Calculated properties

Crystal & Symmetry & System & Functional & Result \\
\hline
LiTaO2 & P63/mmc & - & r²SCAN & lattice contribution to the thermal conductivity at 300 K, maximized over direction (Boltzmann equation, r2SCAN functional) 36.02 W/mK \\
trigonal AlGeO3 & No. 162 & - & r²SCAN & lattice contribution to the thermal conductivity at 300 K, maximized over direction (Boltzmann equation, r2SCAN functional) 50.64 W/mK \\
tetragonal CuIn2AsTe2 & No. 119 & temperature: 300 & r2SCAN+rVV10 & lattice contribution to the thermal conductivity at 300 K, maximized over direction (Boltzmann equation, r2SCAN functional) 9.72 W/mK; average lattice thermal conductivity κL at 300 K without isotope scattering (Boltzmann transport equation, r2SCAN) 8.77 W/mK; four-phonon scattering rate of heat-carrying phonons normalized to their total rate at 300 K (Boltzmann equation, r2SCAN functional) 18.3 %; κ-weighted median phonon MFP (r2SCAN, BTE, 300 K) 129.1 nm; κph,a (300 K, r2SCAN BTE) 9.72 W/mK; lattice contribution to the thermal conductivity along b at 300 K (Boltzmann transport, r2SCAN meta-GGA) 9.72 W/mK \\
orthorhombic perovskite LaScO3 & - & - & r²SCAN & lattice contribution to the thermal conductivity at 300 K, maximized over direction (Boltzmann equation, r2SCAN functional) 5.50 W/mK \\
tetragonal Mg2Zn3SeS4 & No. 119 & - & r²SCAN & lattice contribution to the thermal conductivity at 300 K, maximized over direction (Boltzmann equation, r2SCAN functional) 15.58 W/mK \\
kyanite (Al2SiO5) & P-1 & - & r2SCAN+rVV10 & lattice contribution to the thermal conductivity at 300 K, maximized over direction (Boltzmann equation, r2SCAN functional) 29.12 W/mK \\
tetragonal BaSr2AlO4F & No. 140 & - & r²SCAN & lattice contribution to the thermal conductivity at 300 K, maximized over direction (Boltzmann equation, r2SCAN functional) 3.51 W/mK; average lattice thermal conductivity κL at 300 K without isotope scattering (Boltzmann transport equation, r2SCAN) 3.46 W/mK; four-phonon scattering rate of heat-carrying phonons normalized to their total rate at 300 K (Boltzmann equation, r2SCAN functional) 9.0 %; κ-weighted median phonon MFP (r2SCAN, BTE, 300 K) 15.4 nm; κph,a (300 K, r2SCAN BTE) 3.42 W/mK; lattice contribution to the thermal conductivity along b at 300 K (Boltzmann transport, r2SCAN meta-GGA) 3.42 W/mK \\
chalcopyrite MgSiAs2 & I-42d & - & r²SCAN & lattice contribution to the thermal conductivity at 300 K, maximized over direction (Boltzmann equation, r2SCAN functional) 21.35 W/mK; average lattice thermal conductivity κL at 300 K without isotope scattering (Boltzmann transport equation, r2SCAN) 21.30 W/mK; four-phonon scattering rate of heat-carrying phonons normalized to their total rate at 300 K (Boltzmann equation, r2SCAN functional) 10.8 %; κ-weighted median phonon MFP (r2SCAN, BTE, 300 K) 232.0 nm; κph,a (300 K, r2SCAN BTE) 20.92 W/mK; lattice contribution to the thermal conductivity along b at 300 K (Boltzmann transport, r2SCAN meta-GGA) 20.92 W/mK \\
rock salt BaTe & No. 225 & temperature: 300 & r²SCAN & lattice contribution to the thermal conductivity at 300 K, maximized over direction (Boltzmann equation, r2SCAN functional) 8.32 W/mK; average lattice thermal conductivity κL at 300 K without isotope scattering (Boltzmann transport equation, r2SCAN) 8.54 W/mK; four-phonon scattering rate of heat-carrying phonons normalized to their total rate at 300 K (Boltzmann equation, r2SCAN functional) 22.0 %; κ-weighted median phonon MFP (r2SCAN, BTE, 300 K) 37.6 nm; κph,a (300 K, r2SCAN BTE) 8.32 W/mK; lattice contribution to the thermal conductivity along b at 300 K (Boltzmann transport, r2SCAN meta-GGA) 8.32 W/mK \\
Al2TeSe4 & I4/m & - & r2SCAN+rVV10 & lattice contribution to the thermal conductivity at 300 K, maximized over direction (Boltzmann equation, r2SCAN functional) 6.45 W/mK \\
tetragonal Ga2SiTe & No. 122 & - & r2SCAN+rVV10 & lattice contribution to the thermal conductivity at 300 K, maximized over direction (Boltzmann equation, r2SCAN functional) 12.77 W/mK \\
hexagonal Ba3As2P & No. 189 & - & r2SCAN+rVV10 & lattice contribution to the thermal conductivity at 300 K, maximized over direction (Boltzmann equation, r2SCAN functional) 2.60 W/mK \\